Computed values

Calculations on a short-circuited TaN(111)/Hf0.5Zr0.5O2(001)/TaN(111) capacitor with a polar Pca2_1 film and Ta-terminated electrodes (8 cation planes thick, ordered alloy, rock-salt TaN strained to fit the film, abrupt single-domain model, polarization counted from cubic fluorite, with 1/2 O removed and 1/2 N added for each outermost cation at its top interface, polarized toward the top interface) with PBEsol with a finer k-mesh on r²SCAN+rVV10 geometries (remark: the same calculation in HSE06 missed its lab check; an electrode reconstructed; a band edge is near the Fermi level in r2SCAN+rVV10, so carriers may spill into the film; electrons in the film probably pin an interface's barrier) yield an electron barrier (interface that the polarization points away from) of 0.76 eV, an electron barrier (interface that the polarization points toward) of 0.19 eV, a hole barrier (interface that the polarization points away from) of 3.27 eV and a hole barrier (interface that the polarization points toward) of 3.84 eV.
With spin-polarized r²SCAN+rVV10 on geometries relaxed without spin, we obtain for a shorted capacitor of polar (Pca21) Hf0.5Zr0.5O2 (001) between O-ended IrO2(100) electrodes (8 cation planes thick, ordered alloy, rutile IrO2 strained to fit the film, abrupt single-domain model, polarization counted from cubic fluorite, with 1/2 O added for each outermost cation at its top interface, polarized toward the top interface, reached by spontaneous reversal from the opposite polarity) (remark: the same calculation in HSE06 missed its lab check) an electron barrier (interface that the polarization points away from) of 3.69 eV, an electron barrier (interface that the polarization points toward) of 2.69 eV, a hole barrier (interface that the polarization points away from) of 0.91 eV and a hole barrier (interface that the polarization points toward) of 1.91 eV.
With HSE06 band edges on the r²SCAN+rVV10 line-up, we obtain for a shorted FeCAP made of (111)-oriented Pca21 Hf0.5Zr0.5O2 and Ru(0001) electrodes (6 cation planes thick, ordered alloy, hcp Ru strained to fit the film, abrupt single-domain model, polarization counted from cubic fluorite, with Mo in place of all the outermost cations and 1 O added for each outermost cation at its top interface, polarized away from the top interface) (remark: this method missed its lab check) an electron barrier (interface that the polarization points away from) of 2.92 eV, an electron barrier (interface that the polarization points toward) of 2.54 eV, a hole barrier (interface that the polarization points away from) of 2.84 eV and a hole barrier (interface that the polarization points toward) of 3.22 eV.
Calculations on a short-circuited TiN(111)/Hf0.5Zr0.5O2(001)/TiN(111) capacitor with a polar Pca2_1 film and Ti-terminated electrodes (8-cation-plane film, ordered alloy, TiN (rock salt) strained in-plane to the film, abrupt interfaces, single domain, P referenced to cubic fluorite, top interface short of 1/2 O per outermost cation, P pointing toward the top interface) with TASK on r²SCAN+rVV10 geometries (remark: the same calculation in HSE06 missed its lab check; the film became distorted at an interface) yield an electron barrier (interface that the polarization points away from) of 1.20 eV and an electron barrier (interface that the polarization points toward) of 0.63 eV.
With TASK on r²SCAN+rVV10 geometries, we obtain for a polar orthorhombic Hf0.5Zr0.5O2(111) thin film (space group Pca2_1) with iridium (111) top and bottom electrodes shorted together (6 cation planes thick, ordered alloy, fcc Ir strained to fit the film, abrupt single-domain model, polarization counted from cubic fluorite, with 1/2 O removed and 1/2 F added for each outermost cation at its top interface, polarized away from the top interface) (remark: the same calculation in HSE06 missed its lab check) an electron barrier (interface that the polarization points away from) of 2.20 eV, an electron barrier (interface that the polarization points toward) of 2.68 eV, a hole barrier (interface that the polarization points away from) of 3.10 eV and a hole barrier (interface that the polarization points toward) of 2.62 eV.
With LDA on r²SCAN+rVV10 geometries, we obtain for a short-circuited Au(001)/PbZr0.5Ti0.5O3(001)/Au(001) capacitor with a tetragonal P4mm film (17 cation monolayers, terminated by (Zr,Ti)O2 planes, ordered alloy, strained fcc Au fitted to the film, sharp single-domain model) (remark: the same calculation in HSE06 missed its lab check; sensitive to the k-mesh) an electron barrier (interface that the polarization points away from) of 1.70 eV, an electron barrier (interface that the polarization points toward) of 0.57 eV, a hole barrier (interface that the polarization points away from) of 0.66 eV and a hole barrier (interface that the polarization points toward) of 1.79 eV.
Calculations on a short-circuited Cu(001)/PbZr0.5Ti0.5O3(001)/Cu(001) capacitor with a tetragonal P4mm film (16 cation planes thick, ending in (Zr,Ti)O2 below and PbO above, ordered alloy, fcc Cu strained to fit the film, single domain, polarized toward the top interface) with r²SCAN+rVV10 (remark: the same calculation in HSE06 missed its lab check) yield an electron barrier (interface that the polarization points away from) of 1.44 eV, an electron barrier (interface that the polarization points toward) of 0.96 eV, a hole barrier (interface that the polarization points away from) of 1.37 eV and a hole barrier (interface that the polarization points toward) of 1.85 eV.
Calculations on a shorted capacitor of wurtzite Al0.67Sc0.33N (0001) between Mo(110) electrodes (8 cation planes thick, ordered alloy with zigzag chains of the rarer cation, bcc Mo strained to fit the film, abrupt single-domain model, with 1/3 N removed for each outermost cation at its top interface, polarized toward the top interface) with RPBE on r²SCAN+rVV10 geometries (remark: the same calculation in HSE06 missed its lab check) yield an electron barrier (interface that the polarization points away from) of 0.94 eV, an electron barrier (interface that the polarization points toward) of 0.90 eV, a hole barrier (interface that the polarization points away from) of 2.03 eV and a hole barrier (interface that the polarization points toward) of 2.07 eV.
Calculations on a shorted capacitor of polar (Pca21) Hf0.5Zr0.5O2 (001) on Ti-ended TiN(111) and under Mo(110) (8 cation planes thick, ordered alloy, rock-salt TiN and bcc Mo strained to fit the film, abrupt single-domain model, polarization counted from cubic fluorite, polarized toward the top interface) with spin-polarized r²SCAN+rVV10 on geometries relaxed without spin (remark: the same calculation in HSE06 missed its lab check) yield an electron barrier (interface that the polarization points away from) of 0.99 eV, an electron barrier (interface that the polarization points toward) of 1.63 eV, a hole barrier (interface that the polarization points away from) of 3.63 eV and a hole barrier (interface that the polarization points toward) of 2.99 eV.
With r²SCAN+rVV10, we obtain for a short-circuited Pt(001)/PbZr0.5Ti0.5O3(001)/Pt(001) capacitor with a tetragonal P4mm film (16 cation planes thick, ending in (Zr,Ti)O2 below and PbO above, ordered alloy, fcc Pt strained to fit the film, abrupt single-domain model, polarized away from the top interface) (remark: the same calculation in HSE06 missed its lab check) an electron barrier (interface that the polarization points away from) of 2.02 eV, an electron barrier (interface that the polarization points toward) of 0.94 eV, a hole barrier (interface that the polarization points away from) of 0.80 eV and a hole barrier (interface that the polarization points toward) of 1.88 eV.
With PBEsol on r²SCAN+rVV10 geometries, we obtain for a shorted capacitor of polar (Pca21) Hf0.5Zr0.5O2 (001) on Ti-ended TiN(111) and under Al(111) (8 cation planes thick, ordered alloy, rock-salt TiN and fcc Al strained to fit the film, abrupt single-domain model, polarization counted from cubic fluorite, polarized toward the top interface) (remark: the same calculation in HSE06 missed its lab check; the top electrode is strained by up to 6.9%; an electrode reconstructed) an electron barrier (interface that the polarization points away from) of 0.85 eV, an electron barrier (interface that the polarization points toward) of 1.51 eV, a hole barrier (interface that the polarization points away from) of 3.21 eV and a hole barrier (interface that the polarization points toward) of 2.55 eV.
With PBEsol with a finer k-mesh on r²SCAN+rVV10 geometries, we obtain for a shorted Hf0.5Zr0.5O2-based FeCAP (Pca21 phase, (001) orientation) with CoSi2(001) electrodes terminated by silicon (8 cation planes thick, ordered alloy, fluorite-type CoSi2 strained to fit the film, abrupt single-domain model, polarization counted from cubic fluorite, with 1/2 H added for each outermost cation at its top interface, polarized toward the top interface) (remark: the same calculation in HSE06 missed its lab check; the electrode is strained by up to 5.1%) an electron barrier (interface that the polarization points away from) of 1.20 eV, an electron barrier (interface that the polarization points toward) of 0.87 eV, a hole barrier (interface that the polarization points away from) of 2.81 eV and a hole barrier (interface that the polarization points toward) of 3.14 eV.